Computed values

Pt3Cd [Pm-3m], (111) surface, 11.5 Å film by r²SCAN → mean distance to the nearest neighbour 2.799 Å, distance between the film's outermost nuclei 9.706 Å, shortest distance between two atoms 2.785 Å
rhombohedral In4AlP4As (11-20) surface [R3m], 6.2 Å film by GGA-PBEsol → mean distance to the nearest neighbour 2.484 Å, distance between the film's outermost nuclei 4.872 Å, shortest distance between two atoms 2.321 Å
face-centered cubic elemental ruthenium (110) surface, 9.3 Å film by GGA-PBEsol → mean distance to the nearest neighbour 2.559 Å, distance between the film's outermost nuclei 7.723 Å, shortest distance between two atoms 2.524 Å
CdZn3O4 [P3m1], (11-20) surface, 6.7 Å film by GGA-PBE → mean distance to the nearest neighbour 1.952 Å, distance between the film's outermost nuclei 5.572 Å, shortest distance between two atoms 1.876 Å
ZrTiO4 [Pmma], (100) surface, 7.8 Å film by r²SCAN → mean distance to the nearest neighbour 1.928 Å, distance between the film's outermost nuclei 6.478 Å, shortest distance between two atoms 1.796 Å
IrO2, (001) film, about 10 Å thick, with Si for the outermost Ir by GGA-PBEsol → mean distance to the nearest neighbour 1.795 Å, height between the outermost atoms 7.821 Å, distance from a replaced site to the nearest atom of the rest of the film 1.654 Å
Pd3P, (010) slab, about 7 Å thick, with Au for the outermost Pd by GGA-PBEsol → mean distance to the nearest neighbour 2.317 Å, height between the outermost atoms 6.196 Å, distance from a replaced site to the nearest atom of the rest of the film 2.371 Å
thallous fluoride-II, isolated sheet, 2 layers by rev-vdW-DF2 → mean distance to the nearest neighbour 2.469 Å, height between the outermost atoms 9.384 Å, mean spacing of the layers 6.223 Å